First-principles data

Within r²SCAN, an O atom (bonded to 2 In and 1 Ga; 2.95 Å from the defect) at an O vacancy holding one H (charge -1; as H on metal; the missing O was bonded to 3 In and 1 Ga; nearest metals In at 2.1 Å, In at 2.2 Å, Ga at 2.5 Å, In at 2.7 Å and In at 3.6 Å) in amorphous In-Ga oxide (In:Ga = 3:1) (remark: not checked against measurements; a learned potential made the glass; it may ionize in a larger cell; metals trap two of the electrons, and in HSE06 such forms are almost never as stable as charge +1; without the cell's charged background, about 0.2 eV higher per unit of positive charge; with the core hole its sign may differ) is found to have an initial-state O 1s binding-energy shift (relative to its element's mean in the defect-free film) of -0.13 eV and an initial-state O 1s binding-energy shift (relative to the same atom without the defect) of 0.11 eV.
Within r²SCAN, an O atom (bonded to 2 In, 1 Ga and 1 Zn; 3.92 Å from the defect) at an O vacancy holding two H (charge +2; as one H on metal and a hydroxyl; the missing O was bonded to 2 Ga and 1 Zn; nearest metals Ga at 1.7 Å, Zn at 2.1 Å, Ga at 2.9 Å, Ga at 3.1 Å and Zn at 3.3 Å) in a-In–Ga–Zn–O with cation ratio In:Ga:Zn = 1:2:1 (remark: not checked against measurements; a learned potential made the glass; includes a lasting rearrangement of the glass; without the cell's charged background, about 0.2 eV higher per unit of positive charge; with the core hole its sign may differ) is found to have an initial-state O 1s binding-energy shift (relative to its element's mean in the defect-free film) of -0.09 eV and an initial-state O 1s binding-energy shift (relative to the same atom without the defect) of 0.05 eV.
An O atom (bonded to 1 In, 1 Ga and 1 Zn; 3.98 Å from the defect) at an O vacancy (charge +2; the missing O was bonded to 3 In and 1 Zn; nearest metals In at 2.0 Å, Zn at 2.2 Å, In at 2.2 Å, In at 2.9 Å and Zn at 3.1 Å) in a-In–Ga–Zn–O with cation ratio In:Ga:Zn = 10:1:1 was studied in r²SCAN (remark: not checked against measurements; a learned potential made the glass; includes a lasting rearrangement of the glass; without the cell's charged background, about 0.2 eV higher per unit of positive charge; with the core hole its sign may differ), where its initial-state O 1s binding-energy shift (relative to its element's mean in the defect-free film) equals 0.17 eV and its initial-state O 1s binding-energy shift (relative to the same atom without the defect) equals 0.28 eV.
An O atom (bonded to 2 In, 1 Ga and 1 Zn; 2.86 Å from the defect) at interstitial H (charge +1; as a hydroxyl; nearest metals Zn at 2.4 Å, Ga at 2.4 Å, In at 2.4 Å, Zn at 2.6 Å and In at 2.7 Å) in a-In–Ga–Zn–O with cation ratio In:Ga:Zn = 2:1:3 was studied in r²SCAN (remark: not checked against measurements; a learned potential made the glass; includes a lasting rearrangement of the glass; without the cell's charged background, about 0.2 eV higher per unit of positive charge; with the core hole its sign may differ), where its initial-state O 1s binding-energy shift (relative to its element's mean in the defect-free film) equals -0.05 eV and its initial-state O 1s binding-energy shift (relative to the same atom without the defect) equals -0.01 eV.